A Ge atom (bonded to 1 F at 1.72 Å, 1 O at 1.85 Å and 2 Ge at 2.46 to 2.50 Å; bonded to the added F; 0.6 Å into the Ge from the interface) at a Ge dangling bond (backed by two Ge and one O) with added F (charge 0; 0.2 Å into the amorphous HfO2 from the interface) in a stack of Ge(001)–HfO₂ interface was studied in hybrid DFT (HSE06) (remark: one small model of the interface), where its germanium partial atomic charge (IAO scheme, ground state) equals 0.94 e.